According to r²SCAN on r²SCAN+rVV10 geometries, an unsupported (101) nanosheet comprising 8 cationic layers of m-HfO2 (P21/c) (each surface carrying 3 added H2O per 41 Å²) (remark: the same calculation in r2SCAN+rVV10 missed its lab check) has a surface energy (mean of both faces, relative to the crystal and free H2O at 0 K) of -0.01 J/m² and an energy change from the bare film (per H2O taken up, negative if favorable) of -1.595 eV. At the PBEsol on r²SCAN+rVV10 geometries level, an antipolar Pbca ZrO2 (211) slab in vacuum (5 cation layers) (indexed with a = 10.1 Å, b = 5.3 Å, c = 5.1 Å, coverage of 3 HF per 91 Å² on each surface) (remark: not checked against measurements) shows a surface energy (mean of both faces, relative to the crystal and free HF at 0 K) of 0.21 J/m², an energy relative to the bulk monoclinic (P21/c) phase and free HF at 0 K of 102.2 meV per cation, an energy of the crystal that it was cut from relative to the bulk monoclinic (P21/c) phase of 41.0 meV per cation and an energy change from the bare film (per HF taken up, negative if favorable) of -1.852 eV. At the LDA on r²SCAN+rVV10 geometries level, a free-standing (0001) La2O3 slab (hexagonal, P-3m1) comprising 4 cation layers (3.9 × 3.9 × 6.1 Å cell setting, 2×2 lateral supercell, uptake of 1 NH3 per 53 Å² of each surface) (remark: not checked against measurements) shows a surface energy (mean of both faces, relative to the crystal and free NH3 at 0 K) of 0.74 J/m², an energy relative to the bulk hexagonal (P-3m1) phase and free NH3 at 0 K of 310.0 meV per cation and an energy change from the bare film (per NH3 taken up, negative if favorable) of -0.743 eV. At the r²SCAN on r²SCAN+rVV10 geometries level, a substrate-free GeO2 film (tetragonal rutile, P42/mnm) with (101) orientation and 6 layers of cations (2×1 slab model with a 46 Å² cross section, 2 HF added to each of its two faces) (remark: not checked against measurements) shows a surface energy (mean of both faces, relative to the crystal and free HF at 0 K) of 0.41 J/m², an energy relative to the bulk rutile (P42/mnm) phase and free HF at 0 K of 99.9 meV per cation and an energy change from the bare film (per HF taken up, negative if favorable) of -1.990 eV. At the r²SCAN+rVV10 level, an unsupported (011) nanosheet comprising 8 cationic layers of m-Hf0.5Zr0.5O2 (P21/c) (Hf planes alternating with Zr planes, HF coverage: 3 per 38 Å² cell on each face) (remark: not checked against measurements) shows a surface energy (mean of both faces, relative to the crystal and free HF at 0 K) of -0.86 J/m², an energy relative to the bulk monoclinic (P21/c) phase and free HF at 0 K of -252.4 meV per cation and an energy change from the bare film (per HF taken up, negative if favorable) of -2.150 eV. At the PBEsol level, a (4-1-30) slab of hexagonal Co (No. 194) (unreconstructed stepped surface, (10-10) terraces with closely spaced top two planes, edge termination second lowest in PBEsol energy, with 5-fold coordinated Co as its least coordinated atom) (remark: not checked against measurements) shows a surface energy of 3.12 J/m². As measured, Co (Fm-3m) has a mean surface energy of 1.95 J/m² (solid at melting point). According to one-shot HSE06 on r²SCAN+rVV10 orbitals and geometries, a self-standing CeO2(100) film of 6 cationic layers derived from the bulk Fm-3m fluorite structure (biaxial strain ε = -2%, bare surfaces) (remark: not checked against measurements) has a surface energy (mean of both faces, relative to the equally strained crystal) of 1.51 J/m², an energy relative to the bulk cubic (fluorite, Fm-3m) phase without strain of 463.6 meV per cation and an energy of the equally strained crystal that it was cut from relative to the bulk cubic (fluorite, Fm-3m) phase without strain of 18.4 meV per cation. According to PBEsol, a (4 0 1) slab of cubic Pt (No. 225) (vicinal to (100), no surface reconstruction) (remark: not checked against measurements) has a surface energy of 2.31 J/m². Experimentally, Pt (Fm-3m) has a mean surface energy of 2.28 J/m² (solid at melting point). According to r²SCAN on r²SCAN+rVV10 geometries, a free-standing brookite TiO2 nanosheet with (210) faces and 4 cation layers (indexed with a = 9.2 Å, b = 5.4 Å, c = 5.1 Å, coverage of 4 H2O per 73 Å² on each surface) (remark: the same calculation in r2SCAN+rVV10 missed its lab check) has a surface energy (mean of both faces, relative to the crystal and free H2O at 0 K) of -0.11 J/m² and an energy change from the bare film (per H2O taken up, negative if favorable) of -1.155 eV.